Simulation summary

Crystal  Symmetry  Case  Theory  Result
Nb₃WS₆  R3, #146  -  r²SCAN  density of states within about 0.2 eV of the Fermi energy 0.556 states/eV per atom
Heusler MnNi₂Sb  -  -  DFT-LDA  density of states within about 0.2 eV of the Fermi energy 0.558 states/eV per atom; avg. Fermi velocity v_F 4.474 10⁵ m/s; spin polarization near the Fermi level -10.06 %; highest spin magnetic moment among all atomic sites 3.391 μ_B
Rh₄PtSi₂  R3̄m, #166  -  GGA-PBEsol  density of states within about 0.2 eV of the Fermi energy 0.598 states/eV per atom; Hill-averaged shear modulus G_H 42.73 GPa; Young's modulus (Voigt–Reuss–Hill average) 120.6 GPa; elastic stiffness c11 309.9 GPa; elastic stiffness c12 265.8 GPa; elastic stiffness c13 180.2 GPa
Ti₂Al₅  R3̄m, #166  -  GGA-PBEsol  density of states within about 0.2 eV of the Fermi energy 0.623 states/eV per atom
Nb₃W₅  Im3̄m, #229  ε_biax = -3.6% in the (001) plane  MS-PBEl  density of states within about 0.2 eV of the Fermi energy 0.446 states/eV per atom
NbTa2Pt2Al4  C222  at 4 GPa  r2SCAN+SOC  density of states within about 0.2 eV of the Fermi energy 0.739 states/eV per atom
Fe₃CoPtNi₅  Pm, #6  -  r²SCAN  density of states within about 0.2 eV of the Fermi energy 0.650 states/eV per atom; spin polarization near the Fermi level -53.17 %; highest spin magnetic moment among all atomic sites 3.037 μ_B
Hf₂VSe₄Te₂  C2/m, #12  -  v2-sregTM  density of states within about 0.2 eV of the Fermi energy 0.358 states/eV per atom; spin polarization near the Fermi level 51.23 %; highest spin magnetic moment among all atomic sites 1.508 μ_B